First-principles data

Formula  Space group  Theory  Formation energy [eV per atom]
NiTa2Se3S2  Cmcm  r2SCAN+rVV10  -0.93